With r²SCAN+rVV10, we obtain for a surface Cu atom (bonded to 7 Cu, and to C of the adsorbate; 0.1 Å above the adsorbate-free surface's top heavy atom) beside the adsorbed product of the step AlMe3 → AlMe2* + Me* on bare Cu(110) slab (coverage = 0.93/nm2) (remark: the product may have lower forms) a shortest Cu-Cu bond distance of 2.41 Å, a maximum Cu–Cu bond length of 2.54 Å and a substrate–adsorbate bond distance d(Cu–C) of 2.14 Å.